## hexagonal La2O3 in P-3m1, trigonal, Ge_La-Si_La, charge -1, spin 1/2, about C1 symmetry, nucleus: La with 7 O at 2.32 to 2.75 Å, 3.86 Å from the atom with the most spin
DD-PBE0 on HSE06 geometries results
remark: this charge is never the stable one; the isotropic part lacks core polarization
isotropic ¹³⁹La hyperfine coupling a: 9.72 MHz
axial ¹³⁹La hyperfine coupling b (A∥ = a + 2b): 1.72 MHz